MnFeGa2 in P4/mmm
functional: PBEsol+DMFT
largest lasting moment of a d shell in the paramagnet: 2.894 μB
largest instantaneous moment of a d shell: 3.207 μB

Ti2TaIr in P4/mmm
functional: PBEsol+DMFT
largest lasting moment of a d shell in the paramagnet: 0.113 μB
largest instantaneous moment of a d shell: 1.593 μB
mass enhancement of the quasiparticles: 1.093